First-principles data

crystal, space group, method, theoretical band-gap energy [eV]
ZnInF₃, "Pm3̄m, no. 221", G0W0 with spin-orbit coupling, 4.93